{"compound": "amorphous In-Ga-Zn-O (In:Ga:Zn = 4:1:1)", "system": "In atom (bonded to 6 O; 3.04 Å from the defect) at interstitial H (charge +1; as a hydroxyl; nearest metals In at 2.7 Å, In at 2.7 Å, In at 2.8 Å, In at 3.0 Å and In at 3.1 Å)", "method": "DFT-r2SCAN", "remark": "such values missed their lab check, which had only other elements; a learned potential made the glass; the structure isn't a minimum in HSE06; includes a lasting rearrangement of the glass", "QCC C_Q for In-115 [MHz]": 267, "ηQ": 0.25}
{"compound": "low-density amorphous InGaZnO4 (5.24 g/cm³)", "system": "O atom (neighbours Ga at 1.83 Å (which has 4 O), Zn at 2.03 Å (4 O), Zn at 2.03 Å (4 O), Zn at 2.22 Å (3 O); 2.85 Å from the defect) at interstitial H (charge -1; as H on metal; nearest metals Zn at 1.6 Å, Zn at 2.6 Å, Ga at 2.7 Å, Zn at 3.1 Å and In at 3.1 Å)", "method": "LAK ΔSCF on r2SCAN geometries", "remark": "not checked against measurements; a learned potential made the glass; usually not the lowest form at this charge; without the cell's charged background, about 0.2 eV higher per unit of positive charge", "O 1s BE shift vs. mean O BE of the defect-free film [eV]": 0.18}
{"compound": "gas-phase dissociation Ir(EtCp)(C2H4) → Ir(C2H4) + EtCp", "method": "ωB97M-V//ωB97X-D3(BJ)", "remark": "not checked against measurements", "bond cleavage energy at 0 K [eV]": 3.95}
{"compound": "Co solute at the Σ13 (431)/[-111] symmetrical tilt grain boundary of fcc Cu", "system": "one solute atom per 0.98 nm²", "method": "DFT-r2SCAN", "remark": "not checked against measurements", "solute energy at the most stable free-surface site on either side of the fracture, relative to substitutional solution in bulk Cu (negative = segregates) [eV]": -0.02}
{"compound": "diamond cubic Si", "space_group": "Fd-3m", "system": "Se on Si's site, net spin 0 μB at charge +2 and 1 μB at charge +1", "method": "HISS", "remark": "such values missed their lab check", "emission FWHM at 0 K for electron capture in charge state +2 [eV]": 0.08, "emission bandwidth at 0 K for hole capture by a center of charge +1 [eV]": 0.08}
{"compound": "NiCl(OH) → NiCl + OH (gas phase)", "method": "B2GP-PLYP-D3(BJ)//ωB97X-D3(BJ)", "remark": "not checked against measurements; spin-contaminated; an electronic state is unsure", "bond cleavage energy at 0 K [eV]": 4.24}
{"compound": "Mo(110) with 3.6 Cl per nm² on its terrace", "system": "etch step *MoCl + *Cl → MoCl2(g) (the Mo is an adatom, and takes Cl from the terrace), 1.12 nm² cell", "method": "transition-state theory on r2SCAN+rVV10", "remark": "not checked against measurements; a lower path may exist; the products lie above the transition state", "log10 of the rate constant for crossing the barrier (in s⁻¹) at 25 °C": -1.3, "log10 of the rate constant for crossing the barrier (in s⁻¹) at 250 °C": 4.8, "log10 of the rate constant for crossing the barrier (in s⁻¹) at 600 °C": 8.0}
{"compound": "gaseous Ti(N(CH3)2)3Cp", "system": "10 Pa in 100 Pa of N2", "method": "unimolecular rate theory on CCSD(T)//PBE0-D3(BJ)", "remark": "the same calculation in ωB97M-V missed its lab check on main-group rates", "log10 of the total first-order rate constant for one-step unimolecular decomposition, in s⁻¹, at 100 °C": -5.1, "log10 of the total first-order rate constant for one-step unimolecular decomposition, in s⁻¹, at 200 °C": -1.4, "log10 of the total first-order rate constant for one-step unimolecular decomposition, in s⁻¹, at 300 °C": 1.0, "log10 of the total first-order rate constant for one-step unimolecular decomposition, in s⁻¹, at 400 °C": 2.8, "temperature at which the total single-step unimolecular decomposition rate constant reaches 0.01 s⁻¹ [°C]": 180}
{"compound": "(111) PtSi surface", "space_group": "Pnma", "system": "outer planes as cut: Si/Pt/Pt/Si at depths of 0.0/0.8/1.1/1.9 Å, axes: 5.7 × 3.6 × 6.0 Å", "method": "RPBE//rev-vdW-DF2", "remark": "not checked against measurements; the surface reconstructs far from this termination", "γ_surf [J m-2]": 1.11}
{"compound": "diamond-cubic Ge", "space_group": "Fd-3m", "system": "C on Ge's site next to a vacancy of Ge, net spin 2 μB at charge -2 and 1 μB at charge -3", "method": "DFT-r2SCAN", "remark": "the spin is unsure; depends on the cell's size; one charge would lose its carrier to a band; this method missed its lab check", "ε(-2/-3) − Ev [eV]": 0.50, "Ec − ε(-2/-3) [eV]": -0.06}
{"compound": "hydroxylated monoclinic HfO2(-111), with 2.3 terminal OH and 2.3 bridging OH per nm²", "system": "C atom (bonded to H and 2 C; one of 4 alike) of intact adsorbed benzotriazole, coverage 0.76 per nm²", "method": "HSE06 ΔSCF on r2SCAN+rVV10 geometries", "remark": "its lab check passed, but had no case like this", "C 1s binding energy (referenced to the vacuum level of the adsorbate-free surface, calibrated to one measured line) [eV]": 290.46}
{"compound": "aqueous conversion of [Sn(NO3)(H2O)3]⁺ (roughly square pyramidal, singlet, ligand bound by 2 O) to [Sn(NO3)(H2O)4]⁺ (square pyramidal, singlet, ligand bound by 1 O)", "system": "balanced by liquid water; ligand, in any protonation state: nitrate", "method": "ωB97M-V/SMD//B3LYP-D4 with no outer waters", "remark": "not checked against measurements", "standard free energy change ΔG° at 25 °C [kJ mol⁻¹]": 17.5}